Simulation summary

- orthorhombic CdP2 (space group #33), neutral phosphorus vacancy (V_P), under P-rich growth conditions, 4a site at x = 0.01, y = 0.73, z = 0.15: DFT-r2SCAN formation energy before relaxation 2.68 eV, change in total magnetization 1 μB
- cubic PdP3 (space group #204), neutral palladium vacancy (V_Pd), Pd-rich limit: DFT-r2SCAN formation energy before relaxation 2.74 eV, change in total magnetization 0.0 μB
- monoclinic Tl3Pm2ErTe6 (space group #12), neutral tellurium vacancy (V_Te), 8j site at (0.23, 0.34, 0.72), Te-rich conditions: r2SCAN+rVV10 formation energy before relaxation 4.16 eV, change in total magnetic moment excluding 4f moments 0.0 μB
- Sr2CuInO3S (space group P4/nmm), neutral S vacancy, S-rich: DFT-r2SCAN (remark: Another defect let the crystal relax to a form that is 3 meV per atom lower, so the crystal is unstable at 0 K, and these numbers are for the undistorted form) formation energy before relaxation 3.82 eV, change in total magnetization 0.0 μB
- orthorhombic La2NiBi (space group #62), neutral lanthanum vacancy (V_La), 4c site (0.28, 0.25, 0.95), under La-rich conditions: r2SCAN+rVV10 formation energy before relaxation 3.02 eV, change in total magnetization 1.5 μB
- monoclinic V5Se4 (space group #12), neutral selenium vacancy (Vac_Se), 4i site at (0.26, 0, 0.19), Se-rich conditions: DFT-r2SCAN formation energy before relaxation 4.05 eV, change in total magnetization 0.1 μB
- tetragonal NdScSi (space group #139), neutral silicon vacancy (V_Si), Si-rich limit: DFT-r2SCAN formation energy before relaxation 3.20 eV, change in total magnetic moment excluding 4f moments 1.1 μB
- ZnGa4As4S (space group R3m), neutral Zn vacancy, Zn-rich: DFT-r2SCAN formation energy before relaxation 2.69 eV
- inverse perovskite La3InN, neutral nitrogen vacancy (V_N), N-rich limit: r2SCAN+rVV10 formation energy before relaxation 4.45 eV
- tetragonal CoPdP (space group #129), neutral phosphorus vacancy (V_P), P-rich limit: DFT-r2SCAN formation energy before relaxation 3.30 eV, change in total magnetization 0.0 μB
- BiCuOSe (space group P4/nmm), neutral Cu vacancy, Cu-rich: DFT-r2SCAN formation energy before relaxation 0.18 eV
- TaNiRuIr (space group Pmmm), neutral Ru vacancy, Ru-rich: DFT-r2SCAN formation energy before relaxation 2.17 eV, change in total magnetization 0.0 μB
- orthorhombic Fe3N (space group #20), neutral nitrogen vacancy (V_N), N-rich limit: DFT-r2SCAN formation energy before relaxation 0.82 eV, change in total magnetization 0.2 μB
- CuHg2AlSe4 (space group I-4), neutral Hg vacancy, site 2c at 0 0.5 0.25, Hg-rich: r2SCAN+rVV10 formation energy before relaxation 1.67 eV, change in total magnetization 0.0 μB
- orthorhombic La3CoAg2 (space group #65), neutral cobalt vacancy (V_Co), Co-rich limit: DFT-r2SCAN (remark: Another defect let the crystal relax to a form that is 34 meV per atom lower, so the crystal is unstable at 0 K, and these numbers are for the undistorted form) formation energy before relaxation -0.22 eV, change in total magnetization 0.0 μB
- cubic Cu6ZnO8 (space group #225), neutral copper vacancy (V_Cu), Cu-rich limit: DFT-r2SCAN formation energy before relaxation 3.39 eV, change in total magnetization -1.2 μB
- rhombohedral MgSn(BO3)2 (space group #148), neutral oxygen vacancy (V_O), O-rich limit: DFT-r2SCAN formation energy before relaxation 6.40 eV, change in total magnetization 0.0 μB
- hexagonal Zn4InGaO7 (space group #194), neutral indium vacancy (V_In), In-rich limit: DFT-r2SCAN formation energy before relaxation 10.19 eV, change in total magnetization 3 μB
- monoclinic AgCu2TeO6 (space group #15), neutral silver vacancy (V_Ag), Ag-rich limit: DFT-r2SCAN formation energy before relaxation 2.29 eV, change in total magnetization 1 μB
- monoclinic SrZn(SeO3)2 (space group #14), neutral oxygen vacancy (V_O), 4e site (0.1, 0.52, 0.73), under O-rich conditions: DFT-r2SCAN formation energy before relaxation 3.39 eV, change in total magnetization 0.0 μB
- tetragonal PrSbTe (space group #129), neutral antimony vacancy (V_Sb), Sb-rich limit: r2SCAN+rVV10 formation energy before relaxation 1.30 eV, change in total magnetic moment excluding 4f moments 0.0 μB
- zinc-blende InP (space group F-43m), neutral In vacancy, In-rich: r2SCAN+rVV10 formation energy before relaxation 5.08 eV
- orthorhombic Mg2Si (space group #62), neutral silicon vacancy (V_Si), Si-rich limit: DFT-r2SCAN formation energy before relaxation 1.52 eV
- orthorhombic MgNi6Ga5 (space group #65), neutral gallium vacancy (V_Ga), 4j site at (0, 0.34, 0.5), Ga-rich conditions: DFT-r2SCAN (remark: ends as Ni on Ga's site beside a vacancy of Ni) formation energy before relaxation 1.86 eV, change in total magnetization 0.0 μB